Relaxed structures from a DFT study of Mn on Si's site at the 30° Shockley partial in Si (Fd-3m)

They can include metastable forms and reference structures, such as a clean host or a free molecule. Learned potentials proposed many of the starting structures, and made any amorphous part.

The defect in the dipole's cell (MnSi575, charge -1, net moment 4 μB), relaxed in r2SCAN:
576
Lattice="20.5541 -18.8822 0.9265 19.5229 18.8822 -0.7957 0 0 15.3992" pbc="T T T"
Si 11.984 6.648 -0.264
Si 11.992 9.028 -0.307
Si 27.567 9.82 -0.275
Si 25.38 6.672 -0.182
Si 25.36 9.02 -0.189
Si 14.233 9.808 -0.196
Si 14.259 12.175 -0.176
Si 16.549 3.53 -0.081
Si 23.223 3.53 -0.071
Si 16.498 5.886 -0.147
Si 23.17 5.882 -0.126
Si 18.724 6.667 -0.122
Si 18.706 9.023 -0.137
Si 20.929 9.807 -0.136
Si 20.939 12.164 -0.108
Si 16.501 12.953 -0.114
Si 23.158 12.95 -0.136
Si 23.194 15.306 -0.07
Si 21.016 2.74 -0.043
Si 16.56 15.313 -0.044
Si 18.802 16.106 -0.02
Si 12.379 -0.413 0.142
Si 18.915 -0.399 0.086
Si 14.55 0.387 0.071
Si 21.12 0.386 0.066
Si 12.422 -2.781 0.266
Si 25.749 -2.751 0.278
Si 28.09 -6.665 0.424
Si 10.288 -6.038 0.431
Si 10.284 -3.73 0.434
Si 8.048 -6.73 0.549
Si 30.362 -3.534 0.535
Si 30.341 -5.895 0.56
Si 5.878 -2.773 0.667
Si 32.609 -2.738 0.845
Si 5.953 -0.392 0.845
Si 3.789 0.411 0.934
Si 39.545 -0.407 1.056
Si 37.351 0.394 1.1
Si 4.062 2.765 1.159
Si 6.331 3.531 1.244
Si 32.796 -0.385 1.253
Si 6.375 5.895 1.323
Si 33.101 3.596 1.412
Si 33.125 5.935 1.464
Si 8.624 6.646 1.526
Si 30.891 2.853 1.617
Si 28.697 6.697 1.584
Si 28.687 9.039 1.616
Si 10.883 9.815 1.606
Si 9.186 -0.626 1.715
Si 10.948 2.693 1.684
Si 13.135 5.878 1.688
Si 26.498 5.885 1.728
Si 15.357 9.027 1.742
Si 24.252 9.801 1.744
Si 13.172 3.514 1.766
Si 26.543 3.53 1.763
Si 19.84 5.88 1.812
Si 15.366 6.666 1.763
Si 22.057 6.665 1.799
Si 22.036 9.017 1.785
Si 17.589 9.809 1.785
Si 24.253 12.15 1.771
Si 17.607 12.168 1.812
Si 19.837 12.954 1.827
Si 28.786 -0.395 1.937
Si 17.677 2.742 1.867
Si 24.34 2.744 1.857
Si 19.893 3.525 1.871
Si 19.889 15.311 1.897
Si 22.113 16.109 1.878
Si 15.595 -0.403 2.045
Si 22.235 -0.403 2.005
Si 11.245 0.366 2.039
Si 17.8 0.389 2.009
Si 24.424 0.389 1.983
Si 17.957 -16.119 2.081
Si 20.183 -15.321 2.07
Si 20.236 -12.964 2.145
Si 20.176 -3.539 2.122
Si 15.725 -2.757 2.131
Si 22.391 -2.756 2.132
Si 15.814 -12.166 2.193
Si 22.466 -12.179 2.167
Si 15.818 -9.816 2.223
Si 22.485 -9.819 2.2
Si 18.033 -9.031 2.19
Si 18.013 -6.678 2.181
Si 24.708 -6.678 2.234
Si 13.569 -5.911 2.24
Si 20.23 -5.893 2.176
Si 13.527 -3.557 2.192
Si 26.9 -3.529 2.243
Si 30.857 0.594 2.24
Si 11.384 -9.074 2.338
Si 24.717 -9.04 2.252
Si 26.939 -5.892 2.319
Si 9.171 -2.886 2.325
Si 29.128 -2.713 2.337
Si 29.2 -9.855 2.416
Si 11.374 -6.735 2.365
Si 31.464 -6.696 2.505
Si 6.942 -5.957 2.493
Si 6.962 -3.618 2.542
Si 33.706 -5.915 2.673
Si 33.756 -3.549 2.747
Si 7.257 0.366 2.694
Si 36.019 -2.778 2.819
Si 2.718 -0.404 2.851
Si 0.528 0.4 2.898
Si 36.282 -0.419 3.021
Si 34.112 0.377 3.096
Si 7.476 2.706 3.151
Si 34.191 2.758 3.286
Si 32.022 6.709 3.409
Si 9.746 3.432 3.541
Si 29.784 3.705 3.511
Si 9.752 5.823 3.486
Si 29.781 6.015 3.524
Si 11.99 6.639 3.592
Si 11.997 9.016 3.555
Si 27.581 9.806 3.569
Si 14.316 2.734 3.733
Si 27.644 2.759 3.695
Si 16.493 5.881 3.704
Si 23.177 5.884 3.722
Si 18.719 6.665 3.729
Si 25.389 6.674 3.659
Si 18.705 9.022 3.712
Si 25.365 9.024 3.656
Si 14.234 9.808 3.658
Si 20.929 9.808 3.713
Si 14.258 12.177 3.683
Si 20.945 12.166 3.74
Si 16.499 12.952 3.743
Si 23.166 12.955 3.71
Si 27.692 0.388 3.848
Si 21.02 2.742 3.806
Si 16.541 3.524 3.772
Si 23.228 3.531 3.777
Si 16.555 15.311 3.818
Si 23.216 15.312 3.774
Si 18.793 16.106 3.837
Si 18.939 -0.398 3.934
Si 25.514 -0.399 3.934
Si 21.136 0.388 3.921
Si 21.273 -16.114 3.987
Si 16.876 -15.319 4.03
Si 23.516 -15.32 4.018
Si 19.054 -2.752 4.037
Si 12.225 -0.431 4.049
Si 14.438 0.383 3.953
Si 16.913 -12.962 4.1
Si 23.574 -12.961 4.095
Si 19.132 -12.174 4.079
Si 19.143 -9.817 4.112
Si 21.367 -9.033 4.121
Si 21.35 -6.677 4.11
Si 16.901 -5.895 4.107
Si 23.575 -5.897 4.143
Si 16.847 -3.543 4.057
Si 23.524 -3.54 4.082
Si 12.416 -2.778 4.123
Si 25.744 -2.746 4.129
Si 25.817 -12.186 4.165
Si 12.505 -9.841 4.235
Si 25.843 -9.818 4.191
Si 14.71 -9.034 4.158
Si 14.692 -6.685 4.154
Si 28.084 -9.039 4.312
Si 28.093 -6.659 4.27
Si 10.245 -5.919 4.287
Si 10.226 -3.557 4.297
Si 30.341 -3.454 4.321
Si 8.045 -6.729 4.398
Si 30.334 -5.844 4.373
Si 5.919 -2.791 4.509
Si 6.134 -0.429 4.632
Si 32.631 -2.739 4.662
Si 3.927 0.393 4.737
Si 30.925 0.604 4.701
Si 39.499 -0.407 4.942
Si 32.985 -0.404 5
Si 37.308 0.396 4.998
Si 4.082 2.758 4.999
Si 6.345 3.522 5.077
Si 33.129 3.608 5.234
Si 6.385 5.891 5.164
Si 30.927 2.862 5.342
Si 33.136 5.946 5.309
Si 8.63 6.648 5.371
Si 10.875 9.845 5.445
Si 10.921 2.679 5.55
Si 13.128 5.862 5.545
Si 28.691 6.726 5.484
Si 28.684 9.061 5.491
Si 13.158 3.496 5.624
Si 26.538 3.547 5.62
Si 26.494 5.901 5.581
Si 15.361 6.657 5.615
Si 22.058 6.666 5.646
Si 15.357 9.02 5.592
Si 22.035 9.019 5.634
Si 17.59 9.803 5.635
Si 24.248 9.806 5.588
Si 24.247 12.151 5.622
Si 28.982 -0.356 5.698
Si 17.681 2.744 5.715
Si 24.34 2.747 5.71
Si 19.895 3.528 5.719
Si 19.842 5.882 5.66
Si 17.613 12.163 5.661
Si 19.843 12.952 5.674
Si 19.899 15.31 5.741
Si 22.126 16.109 5.72
Si 17.82 0.391 5.839
Si 17.954 -16.117 5.94
Si 20.181 -15.317 5.927
Si 15.627 -0.403 5.855
Si 22.242 -0.4 5.868
Si 24.437 0.393 5.852
Si 20.235 -12.959 5.998
Si 15.823 -12.157 6.04
Si 22.465 -12.171 6.02
Si 18.038 -9.026 6.043
Si 18.015 -6.673 6.036
Si 20.232 -5.89 6.029
Si 13.535 -3.559 6.042
Si 20.177 -3.535 5.975
Si 15.732 -2.757 5.976
Si 22.392 -2.752 5.988
Si 11.089 0.347 5.989
Si 15.822 -9.809 6.074
Si 22.488 -9.811 6.051
Si 24.722 -9.029 6.103
Si 24.718 -6.665 6.084
Si 13.576 -5.911 6.083
Si 26.921 -3.504 6.089
Si 11.387 -9.07 6.164
Si 11.379 -6.734 6.167
Si 26.953 -5.873 6.166
Si 29.159 -2.685 6.17
Si 29.202 -9.85 6.264
Si 31.444 -6.652 6.341
Si 6.937 -5.961 6.347
Si 9.144 -2.875 6.303
Si 6.944 -3.623 6.42
Si 33.694 -5.901 6.525
Si 33.735 -3.533 6.605
Si 2.784 -0.403 6.648
Si 7.091 0.395 6.649
Si 35.999 -2.768 6.674
Si 0.593 0.4 6.707
Si 36.175 -0.403 6.908
Si 9.14 -0.623 6.96
Si 33.976 0.419 6.997
Si 7.447 2.725 7.022
Si 34.162 2.783 7.144
Si 29.842 3.565 7.337
Si 9.744 5.832 7.339
Si 32.029 6.717 7.257
Si 9.731 3.443 7.397
Si 29.824 5.919 7.362
Si 11.983 6.65 7.438
Si 11.991 9.031 7.395
Si 27.567 9.825 7.425
Si 27.656 2.774 7.537
Si 25.374 6.69 7.503
Si 25.356 9.033 7.501
Si 14.233 9.809 7.503
Si 14.259 12.176 7.525
Si 27.847 0.426 7.63
Si 14.33 2.732 7.581
Si 16.549 3.531 7.621
Si 23.223 3.531 7.628
Si 16.499 5.887 7.555
Si 23.17 5.885 7.572
Si 18.724 6.667 7.58
Si 18.707 9.024 7.564
Si 20.93 9.808 7.565
Si 20.939 12.164 7.593
Si 16.502 12.952 7.585
Si 23.159 12.95 7.565
Si 23.195 15.307 7.631
Si 25.635 -0.384 7.748
Si 21.016 2.742 7.655
Si 16.562 15.312 7.657
Si 18.805 16.107 7.679
Si 21.289 -16.113 7.831
Si 12.377 -0.413 7.844
Si 18.919 -0.397 7.792
Si 14.547 0.386 7.775
Si 21.125 0.388 7.777
Si 16.863 -15.317 7.885
Si 23.529 -15.32 7.858
Si 23.581 -12.96 7.939
Si 19.132 -12.171 7.931
Si 16.846 -3.537 7.911
Si 23.541 -3.526 7.931
Si 19.055 -2.75 7.891
Si 16.91 -12.959 7.953
Si 25.824 -12.187 8.009
Si 19.148 -9.814 7.963
Si 25.847 -9.817 8.039
Si 14.708 -9.033 8.009
Si 21.372 -9.027 7.973
Si 14.685 -6.683 8.007
Si 21.36 -6.669 7.96
Si 16.896 -5.891 7.96
Si 23.587 -5.885 7.994
Si 12.422 -2.781 7.966
Si 25.766 -2.734 7.979
Si 12.494 -9.82 8.085
Si 28.092 -6.649 8.123
Si 10.288 -6.037 8.13
Si 10.284 -3.729 8.134
Si 28.085 -9.032 8.161
Si 8.048 -6.727 8.249
Si 30.326 -5.821 8.229
Si 30.326 -3.425 8.191
Si 5.879 -2.774 8.367
Si 32.609 -2.718 8.529
Si 5.952 -0.392 8.546
Si 3.788 0.411 8.636
Si 39.566 -0.407 8.752
Si 37.38 0.397 8.795
Si 32.864 -0.374 8.923
Si 4.063 2.767 8.86
Si 6.331 3.533 8.944
Si 6.377 5.899 9.023
Si 33.121 3.614 9.11
Si 33.138 5.951 9.163
Si 8.625 6.654 9.225
Si 30.906 2.905 9.296
Si 28.701 6.719 9.294
Si 28.689 9.055 9.321
Si 10.876 9.849 9.292
Si 9.184 -0.626 9.416
Si 10.948 2.693 9.384
Si 26.53 3.591 9.445
Si 13.135 5.878 9.387
Si 26.493 5.929 9.411
Si 15.356 9.03 9.442
Si 24.253 9.8 9.445
Si 13.172 3.515 9.467
Si 19.842 5.881 9.512
Si 15.366 6.668 9.463
Si 22.059 6.665 9.499
Si 22.037 9.018 9.486
Si 17.589 9.81 9.485
Si 24.254 12.149 9.471
Si 17.606 12.17 9.514
Si 19.836 12.955 9.527
Si 28.837 -0.326 9.64
Si 17.679 2.743 9.567
Si 24.35 2.75 9.55
Si 19.896 3.526 9.571
Si 19.888 15.312 9.598
Si 22.113 16.108 9.58
Si 15.597 -0.402 9.747
Si 22.293 -0.391 9.693
Si 11.243 0.366 9.739
Si 17.801 0.39 9.71
Si 24.505 0.396 9.675
Si 17.964 -16.116 9.782
Si 20.189 -15.317 9.77
Si 20.241 -12.959 9.846
Si 20.194 -3.528 9.825
Si 15.727 -2.756 9.832
Si 22.415 -2.743 9.841
Si 30.932 0.639 9.82
Si 15.825 -12.153 9.893
Si 22.47 -12.172 9.867
Si 15.826 -9.805 9.923
Si 22.491 -9.811 9.9
Si 18.041 -9.022 9.891
Si 18.022 -6.669 9.882
Si 24.72 -6.663 9.936
Si 13.571 -5.907 9.941
Si 20.24 -5.883 9.877
Si 13.528 -3.554 9.893
Si 26.921 -3.499 9.95
Si 11.388 -9.066 10.04
Si 24.724 -9.028 9.952
Si 26.951 -5.868 10.022
Si 9.17 -2.886 10.026
Si 29.201 -9.844 10.115
Si 11.376 -6.728 10.066
Si 29.137 -2.656 10.055
Si 31.448 -6.648 10.188
Si 6.943 -5.958 10.195
Si 6.962 -3.619 10.243
Si 33.701 -5.903 10.365
Si 33.747 -3.54 10.442
Si 7.255 0.366 10.395
Si 36.016 -2.773 10.513
Si 2.717 -0.404 10.555
Si 0.526 0.4 10.604
Si 36.313 -0.419 10.708
Si 34.154 0.377 10.784
Si 7.476 2.707 10.851
Si 34.193 2.756 10.988
Si 32.031 6.719 11.11
Si 9.746 3.434 11.239
Si 29.797 3.718 11.211
Si 9.751 5.826 11.183
Si 29.796 6.023 11.227
Si 11.992 9.03 11.242
Si 11.987 6.649 11.285
Si 27.582 9.806 11.277
Si 14.317 2.734 11.432
Si 27.629 2.851 11.359
Si 16.493 5.883 11.404
Si 23.18 5.883 11.421
Si 18.72 6.665 11.429
Si 25.392 6.675 11.365
Si 18.705 9.023 11.412
Si 25.367 9.024 11.36
Si 14.23 9.815 11.355
Si 20.929 9.808 11.414
Si 14.251 12.184 11.38
Si 20.944 12.166 11.44
Si 16.494 12.955 11.442
Si 23.167 12.952 11.412
Si 21.027 2.742 11.504
Si 16.542 3.525 11.471
Si 23.235 3.53 11.476
Si 16.547 15.315 11.516
Si 23.215 15.31 11.476
Si 18.787 16.107 11.536
Si 18.957 -0.395 11.625
Si 25.619 -0.349 11.642
Si 21.161 0.389 11.606
Si 27.785 0.541 11.552
Si 21.274 -16.113 11.689
Si 16.876 -15.316 11.729
Si 23.516 -15.318 11.718
Si 19.06 -2.749 11.735
Si 12.225 -0.431 11.748
Si 14.438 0.384 11.653
Si 16.917 -12.96 11.8
Si 23.576 -12.958 11.795
Si 19.136 -12.169 11.78
Si 19.149 -9.811 11.813
Si 21.374 -9.023 11.822
Si 21.364 -6.664 11.811
Si 16.905 -5.892 11.807
Si 23.592 -5.876 11.846
Si 16.852 -3.54 11.756
Si 23.566 -3.514 11.79
Si 12.416 -2.777 11.824
Si 25.818 -12.181 11.864
Si 12.511 -9.834 11.935
Si 25.847 -9.812 11.891
Si 14.715 -9.029 11.859
Si 14.695 -6.68 11.854
Si 25.796 -2.706 11.851
Si 28.086 -9.025 12.012
Si 28.1 -6.641 11.974
Si 10.245 -5.918 11.988
Si 10.225 -3.557 11.998
Si 8.046 -6.729 12.102
Si 30.334 -5.805 12.073
Si 30.332 -3.403 12.072
Si 5.919 -2.792 12.21
Si 30.937 0.544 12.208
Si 6.132 -0.43 12.334
Si 32.636 -2.73 12.361
Si 3.925 0.393 12.44
Si 39.489 -0.406 12.649
Si 32.997 -0.397 12.662
Si 37.295 0.394 12.707
Si 4.082 2.757 12.699
Si 6.345 3.522 12.776
Si 33.102 3.586 12.931
Si 6.384 5.891 12.863
Si 30.913 2.776 13.017
Si 33.129 5.927 13.009
Si 8.63 6.649 13.069
Si 10.876 9.845 13.139
Si 10.921 2.68 13.248
Si 13.126 5.867 13.239
Si 28.696 6.71 13.192
Si 28.688 9.048 13.196
Si 13.157 3.499 13.32
Si 26.542 3.545 13.332
Si 26.496 5.895 13.291
Si 15.36 6.66 13.313
Si 22.06 6.664 13.345
Si 15.354 9.023 13.289
Si 22.036 9.016 13.334
Si 17.588 9.805 13.334
Si 24.251 9.798 13.294
Si 24.249 12.146 13.325
Mn 29.051 -0.359 13.425
Si 17.683 2.744 13.412
Si 24.343 2.747 13.411
Si 19.899 3.527 13.417
Si 19.843 5.881 13.359
Si 17.61 12.165 13.359
Si 19.84 12.953 13.373
Si 19.895 15.311 13.44
Si 22.123 16.109 13.42
Si 15.631 -0.403 13.55
Si 17.827 0.391 13.529
Si 24.453 0.393 13.54
Si 17.948 -16.118 13.64
Si 20.177 -15.318 13.627
Si 22.255 -0.397 13.558
Si 20.234 -12.96 13.698
Si 15.816 -12.166 13.739
Si 22.464 -12.17 13.719
Si 22.49 -9.81 13.75
Si 18.035 -9.029 13.742
Si 18.015 -6.675 13.734
Si 20.232 -5.89 13.727
Si 13.534 -3.559 13.741
Si 20.182 -3.535 13.672
Si 15.732 -2.757 13.673
Si 22.398 -2.75 13.684
Si 11.089 0.347 13.688
Si 15.82 -9.815 13.773
Si 24.723 -9.026 13.803
Si 24.726 -6.66 13.785
Si 13.575 -5.912 13.783
Si 26.979 -3.479 13.816
Si 11.387 -9.073 13.865
Si 11.379 -6.736 13.867
Si 26.959 -5.855 13.87
Si 29.202 -9.849 13.961
Si 31.443 -6.655 14.034
Si 6.936 -5.961 14.049
Si 9.144 -2.875 14.003
Si 29.239 -2.701 14.019
Si 6.944 -3.624 14.121
Si 33.69 -5.898 14.227
Si 33.731 -3.531 14.304
Si 7.093 0.395 14.348
Si 35.991 -2.766 14.376
Si 2.777 -0.404 14.351
Si 0.584 0.399 14.412
Si 36.133 -0.399 14.614
Si 9.142 -0.623 14.659
Si 33.917 0.414 14.704
Si 7.447 2.725 14.721
Si 34.144 2.774 14.843
Si 29.828 3.481 15.031
Si 9.744 5.831 15.037
Si 32.016 6.694 14.955
Si 9.731 3.442 15.095
Si 29.822 5.857 15.061
Si 27.637 2.693 15.241
Si 27.739 0.328 15.339
Si 14.33 2.734 15.278
Si 21.286 -16.115 15.531
Si 25.55 -0.403 15.492
Si 16.85 -15.324 15.583
Si 23.526 -15.323 15.558
Si 23.579 -12.963 15.638
Si 19.125 -12.178 15.631
Si 16.842 -3.541 15.607
Si 23.53 -3.542 15.629
Si 19.05 -2.753 15.585
Si 16.903 -12.967 15.652
Si 25.821 -12.193 15.708
Si 19.143 -9.821 15.662
Si 25.844 -9.825 15.737
Si 14.701 -9.044 15.708
Si 21.366 -9.035 15.671
Si 14.681 -6.692 15.705
Si 21.353 -6.679 15.659
Si 16.891 -5.896 15.658
Si 23.577 -5.898 15.691
Si 12.487 -9.837 15.784
Si 28.081 -9.043 15.861
